First-principles data

We ran DFT (r2SCAN) on an O atom (bonded to 3 In at 2.00 to 2.10 Å) in amorphous InGaZnO4 of low density (5.53 g/cm³) (defect-free, quenched sample 3) (remark: such values missed their lab check; a learned potential made the glass) and found that its quadrupole coupling C_Q of ¹⁷O is 6.16 MHz and its field-gradient asymmetry η is 0.44.